Calculated properties

We ran RPBE on Ba<sub>2</sub>Sn in Pnma and found that its calculated band gap is 0.3 eV. We ran PBE0@PBE on Ga<sub>2</sub>Al<sub>3</sub>P<sub>3</sub>As<sub>2</sub> in Cm and found that its calculated band gap is 2.7 eV.